Computed values

Formula & Space group & Case & Functional & Result \\
\hline
hexagonal ditungsten nitride & P6$_{3}$/mmc & +1.6% biaxial (0001) strain at constant perpendicular cell length & PET-OMAD-S (machine-learned potential) & E$_{strain}$ 13.49 meV per atom; average in-plane stress (σ$_{xx}$ + σ$_{yy}$)/2 (tensile > 0) 11.42 GPa \\
rhombohedral lanthanum gallium oxide & R$\bar{3}$c & -3% strain applied along the [0001] axis & PBEsol & E$_{strain}$ 9.220 meV per atom; σ (uniaxial, tension positive) -8.288 GPa \\
orthorhombic sodium bismuth hafnium oxide (NaBiHf$_{2}$O$_{6}$) & Imm2 & +2% strain applied along the [001] axis & r²SCAN & E$_{strain}$ 2.741 meV per atom; σ (uniaxial, tension positive) 3.308 GPa \\
trigonal B$_{6}$P$_{2}$AsSb$_{3}$ & P3m1 & biaxial ε$_{∥}$ = -2.4%, (10$\bar{1}$0) plane & r2SCAN+rVV10 & E$_{strain}$ 19.00 meV per atom; average in-plane stress (σ$_{xx}$ + σ$_{yy}$)/2 (tensile > 0) -8.761 GPa \\
rhombohedral magnesium cadmium selenide (MgCdSe$_{2}$) & R3m & -2.4% strain applied along the [0001] axis & SevenNet-0 (machine-learned potential) & E$_{strain}$ 2.732 meV per atom; σ (uniaxial, tension positive) -1.213 GPa \\
orthorhombic GaAlAsSb & Pmm2 & biaxial ε$_{∥}$ = -0.5%, (001) plane & LAK & E$_{strain}$ 0.347 meV per atom; average in-plane stress (σ$_{xx}$ + σ$_{yy}$)/2 (tensile > 0) -0.476 GPa \\
HfZrO4 & Pmn21 & -1.5% uniaxial strain along [100] & r²SCAN & E$_{strain}$ 1.991 meV per atom; σ (uniaxial, tension positive) -4.281 GPa \\
cubic magnesium zinc oxide (MgZn$_{3}$O$_{4}$) & P$\bar{4}$3m & -3% strain applied along the [001] axis & PBEsol & E$_{strain}$ 1.865 meV per atom; σ (uniaxial, tension positive) -1.409 GPa \\